When the reaction C12H28NSi* + H2 → SiMe2(nOct)(NMe2) + H* at a full inhibitor layer of (dimethylamino)dimethyl(octyl)silane (bound by SiMe2(nOct)(NMe2) → SiC12H28N* + ½ H2; 1.1 per nm²) on bare TiN(100) surface (cell footprint 1.78 nm², gas pressure set to 10 Pa) is calculated with transition-state theory on optB88-vdW//r2SCAN+rVV10 (remark: r2SCAN+rVV10 missed its lab check on layers' densities and losses; crowded by its periodic images; the reference surface relaxed to a lower form), the log10 of the net turnover frequency in s⁻¹ at 150 °C, neglecting competing reactions is -13.2, the log10 of the net turnover frequency in s⁻¹ at 250 °C, neglecting competing reactions is -8.7, the log10 of the net turnover frequency in s⁻¹ at 350 °C, neglecting competing reactions is -5.7 and the log10 of the net turnover frequency in s⁻¹ at 450 °C, neglecting competing reactions is -3.6.

We ran transition-state theory on rev-vdW-DF2//r2SCAN+rVV10 on HfCl4 adsorbed on a full inhibitor layer of (dimethylamino)trimethylsilane (bound by SiMe3(NMe2) → SiC5H14N* + ½ H2; 1.9 per nm²) on bare Cu(110) slab (cell footprint 1.08 nm², gas pressure set to 10 Pa) (remark: not checked against measurements; with estimated vibrations) and found that its log₁₀ of the equilibrium fractional surface coverage of the undissociated molecule at 250 °C, reactions excluded is -6.3.

When the reaction MoOF4 → MoOF3* + F* at a full inhibitor layer of butanethiol (bound by BuSH → C4H9S* + ½ H2; 6.1 per nm²) on bare W(110) slab (cell footprint 1.48 nm², gas pressure set to 10 Pa) is calculated with transition-state theory on r2SCAN+rVV10 (remark: not checked against measurements; from a constrained structure, not a true saddle; the adsorbed precursor is ionized, so this holds only at about one per cell; the top may be a constrained point on the way into the layer; with estimated vibrations), the Arrhenius activation energy at 400 °C, relative to the adsorbed state is 1.56 eV, the log10(ν / s⁻¹) of the reaction out of the adsorbed state at 400 °C is 12.2 and the lg(k/s⁻¹) for the reaction starting from the adsorbed state, 400 °C is 0.5.

We ran r2SCAN+rVV10 on the reaction C6H15Si* + H2O → C6H16OSi + H* at a full inhibitor layer of butyl(dimethylamino)dimethylsilane (bound by SiMe2(nBu)(NMe2) + H* → SiC6H15* + C2H7N; 2.5 per nm²) on amorphous HfO2 with 6.7 OH per nm² (1.19 nm² cell) (remark: one patch of a glass that a learned potential made; other bonds change too) and found that its interatomic distance across the newly formed H–O bond in the relaxed product is 0.97 angstrom.

We ran r2SCAN+rVV10 on the reaction Ru(EtCp)2 → C14H17Ru* + H* (by C-H scission; Ru(EtCp)2 = bis(ethylcyclopentadienyl)ruthenium) at a full inhibitor layer of (tert-butyl)(dimethylamino)dimethylsilane (bound by SiMe2(tBu)(NMe2) → SiC8H20N* + ½ H2; 1.9 per nm²), less one molecule per cell, on bare Ru(0001) (1.57 nm² cell) (remark: not checked against measurements; the inhibitors move aside, over an unknown barrier) and found that its ΔE_r for forming the adsorbed products from the non-interacting reactants is -2.19 eV.

We ran r2SCAN+rVV10 on the reaction N-H* + Ru(tmm)(CO)3 → N-Ru(CO)3(tmm·H)* (Ru(tmm)(CO)3 = tricarbonyl(trimethylenemethane)ruthenium) on (101) surface of α-cristobalite SiO2 at a coverage of 4.9 NH2 nm⁻² (lateral cell area: 1.63 nm²) (remark: this method missed its lab check on barriers; a lower path may exist; the slab has a lower form; the surface is metastable, as it has a lower form) and found that its E_a from the adsorbed state is 1.11 eV and its saddle-point energy relative to the isolated reactants is 0.54 eV.

When the reaction MoH2(C5H5)* + H2 → MoH3* + CpH on hydroxylated monoclinic ZrO2(-111), with 4.5 bridging OH per nm², carrying the product of O-H* + MoCp2H2 → O-MoH2(C5H5)* + CpH (lateral cell area: 1.33 nm²) is calculated with rev-vdW-DF2//r2SCAN+rVV10 (remark: not checked against measurements; the saddle covers only part of the step), the E_a from the adsorbed state is 0.55 eV, the saddle-point energy relative to the isolated reactants is 0.43 eV and the largest barrier from any local minimum along the path is 0.62 eV.